Computed values

We ran r2SCAN on monoclinic NaNpO(PO4) (No. 15) and found that its electron effective mass for density of states calculations is 4.8 m0, its effective conduction band density of states (300 K) is 2.7e+20 per cm³, its energy of the next same-spin conduction band above the lowest conduction band is 0.06 eV, its energy separation to the opposite-spin conduction band minimum is 0.47 eV, its hole effective mass is 4.6 m0 and its m_dh* is 4.8 m0.
When trigonal magnesium tantalum oxide MgTa2O6 (No. 150) is calculated with r2SCAN, the electron effective mass for density of states calculations is 5.2 m0, the effective conduction band density of states (300 K) is 3e+20 per cm³, the ΔE to next CB is 0.09 eV, the hole effective mass is 3.6 m0, the m_dh* is 7.6 m0 and the 300 K effective density of valence-band states N_V is 5.3e+20 per cm³.
We ran r2SCAN on monoclinic yttrium osmium oxide Y5Os2O12 (No. 12) and found that its electron effective mass for density of states calculations is 7.5 m0, its effective conduction band density of states (300 K) is 5.2e+20 per cm³, its energy of the next same-spin conduction band above the lowest conduction band is 0.36 eV, its hole effective mass is 19 m0, its m_dh* is 15 m0 and its 300 K effective density of valence-band states N_V is 1.5e+21 per cm³.
We ran r2SCAN+rVV10 on monoclinic thallium neptunium chloride TlNpCl5 (No. 15) and found that its electron effective mass for density of states calculations is 13 m0, its effective conduction band density of states (300 K) is 1.2e+21 per cm³, its energy of the next same-spin conduction band above the lowest conduction band is 0.06 eV, its hole effective mass is 6.2 m0, its m_dh* is 5.1 m0 and its 300 K effective density of valence-band states N_V is 2.9e+20 per cm³.